Within r²SCAN+SOC, an indium-for-aluminum substitution (site 1 of 3) in intermetallic Cu4ZnAl3 (space group Pmma) (site fraction 1/12) is found to have a density of states within about 0.4 eV of the Fermi energy of 0.194 states/eV per atom.
The (110) surface of GaAlSb2 (space group I-42d) (17.4 Å film) was studied in DFT (PBEsol), where its surface energy equals 0.61 J/m^2.
A neutral tellurium antisite on the bismuth site in Bi2Sb2Se3Te3 (space group C2/m) (supercell of 30 atoms) was studied in HSE06+D3(BJ), where its theoretical HOMO-LUMO gap equals 0.000 eV.
Within BLYP, a (110) slab of ordered Sr0.5Ca1.5Zn (space group P4mm) (t_film = 7.9 Å) (remark: doubtful) is found to have a density of states within about 0.2 eV of the Fermi energy of 0.878 states/eV per atom.
Within DFT (PBEsol), Rb2SiH5F (space group I4mm) is found to have a CBM effective mass of 0.57 mₑ.
Within OFR2, La3Pd2Sn4 (space group C2/m) is found to have a density of states within about 0.2 eV of the Fermi energy of 0.542 states/eV per atom.
The (010) surface of GaS (space group Pnnm) (9.3 Å film) was studied in AM05 (remark: doubtful: it includes the strain energy of another functional's geometry), where its surface energy equals 0.97 J/m^2.
Within r²SCAN+SOC, zirconium telluride (Zr5Te4) (space group I4/m) is found to have a density of states within about 0.2 eV of the Fermi energy of 0.591 states/eV per atom.
Within DFT (r2SCAN), a neutral aluminum vacancy defect in yttrium manganese aluminum carbide (YMn2Al2C) (space group P4/mmm) (24 atoms per supercell, pure elements as reference) is found to have a formation enthalpy of 1.81 eV.
Within MEAM (force field), a (001) slab of intermetallic Cr2Fe (space group Fmmm) (t_film = 11.9 Å) is found to have a surface energy of 2.28 J/m^2.
A tin-for-gallium substitution (next to 4 P) in In5Ga2P5As2 (space group Cm) (site fraction 1/6) was studied in DFT (PBEsol), where its theoretical HOMO-LUMO gap equals 0.000 eV.
Within SevenNet-0 (machine-learned potential), hafnium zirconium titanium selenide (Hf2ZrTiSe8) (space group P2) (remark: doubtful: it includes the strain energy of another functional's geometry) is found to have a heat of formation of -1.28 eV atom⁻¹.
A neutral Tc vacancy in Cs2TcCl4I2 (space group I4/mmm) (36-atom cell) was studied in MS1, where its density of states within about 0.4 eV of the Fermi energy equals 0.624 states/eV per atom.
Within r²SCAN+SOC, Ti substituting for Sc in ScSnTe (space group P4/nmm) (1 in 8) is found to have a substitution energy E_sub of 1.29 eV.
Within DFT (PBEsol), neutral interstitial lithium in cesium silver lead fluoride (CsAgPbF6) (space group P312) (supercell of 27 atoms) is found to have a largest on-site spin moment of 0.165 μ_B.
intermetallic Ta4Ru3Al (space group P4/mmm) was studied in v2-sregTM, where its theoretical band gap Eg equals 0.00 eV.
A neutral tantalum vacancy defect (site 3 of 3) in hafnium tantalum molybdenum carbide (Hf2Ta3Mo3C8) (space group P1) (supercell of 32 atoms) was studied in hybrid DFT (HSE06) (remark: doubtful: the cells may differ in a second way, such as a distortion that only some of them made, so their differences needn't come from the stated change), where its density of states within about 0.4 eV of the Fermi energy equals 0.185 states/eV per atom.
Within DFT (r2SCAN), a (100) film of BaMnFeP2 (about 8 Å thick, with Co for the outermost Mn) (remark: doubtful) is found to have a workfunction of 3.53 eV.
Within PBEsol+SOC, intermetallic Sc2FeIn (space group P4/mmm) is found to have a density of states within about 0.2 eV of the Fermi energy of 0.410 states/eV per atom.
Within PET-OMAD-S (machine-learned potential), a neutral Ag vacancy in BaSrAg2Zn2 (space group P-3m1) (24-atom cell, from the pure elements) is found to have a formation enthalpy of 0.89 eV.
Within r²SCAN-L, a (0001) slab of intermetallic ScPt2Zn2Ga2 (space group R-3m) (t_film = 13.8 Å) (remark: doubtful: it includes the strain energy of another functional's geometry) is found to have a surface energy of 1.13 J/m^2.
Within PET-MAD-S 1.6 (machine-learned potential), KNaLi4Ag2I8 (space group Cm) is found to have a VRH shear modulus G of 2.76 GPa, a VRH Young's modulus of 7.79 GPa, a maximum zone-centre vibrational frequency of the computational cell of 313.5 cm⁻¹, a Voigt-Reuss-Hill Poisson ratio ν_VRH of 0.409, a longitudinal wave speed cL in a polycrystal of 2.198 km s⁻¹ and a polycrystalline shear wave velocity of 0.864 km s⁻¹.
Within r²SCAN+SOC, intermetallic Ti3Cu2Ga (space group P4/mmm) is found to have a density of states within about 0.4 eV of the Fermi energy of 0.978 states/eV per atom.
Within DFT (PBEsol), cesium strontium bromide (space group R3c) is found to have a mean atomic volume of 40.1 Å3/atom.
A neutral titanium vacancy defect (site 1 of 2) in barium titanium sulfide (BaTi4S8) (space group R-3m) (supercell of 26 atoms) was studied in HSE03, where its density of states within about 0.4 eV of the Fermi energy equals 0.356 states/eV per atom.
An antimony-for-tin substitution (site 2 of 2) in intermetallic K3AuSn4 (space group Pmmn) (site fraction 1/16) was studied in MS1, where its theoretical HOMO-LUMO gap equals 0.000 eV.
Cd7S3Se2Te2 (space group Imm2) was studied in hybrid DFT (HSE06), where its theoretical max. energy gap near EF equals 1.262 eV and its theoretical HOMO-LUMO gap equals 1.262 eV.
The (100) surface of AmOCl (space group P4/nmm) (7.9 Å film) was studied in hybrid DFT (HSE06) (remark: doubtful), where its theoretical band gap Eg equals 2.48 eV.
Within DFT (PBEsol), a slab model of the (11-20) surface of intermetallic Ni2Ga2Al (thickness ≈ 8 Å, indices referred to the ordered cell) is found to have a workfunction of 4.78 eV.
Within DFT-LDA, Ba2TeH2 (space group I4/mmm) is found to have a bulk elastic modulus of 40 GPa.
Within PBEsol+DMFT, an iron-for-phosphorus substitution in chalcopyrite-type CuPN2 (site fraction 1/8) is found to have a largest lasting magnetic moment of any d shell in the paramagnetic regime of 4.103 μ_B and a largest unscreened (instantaneous) d-shell local moment of 4.210 μ_B.
Within DFT (PBEsol), a (11-20) slab of indium chromium oxide (InCrO2) (space group R-3m) (t_film = 4.5 Å) is found to have a surface energy of 1.56 J/m^2.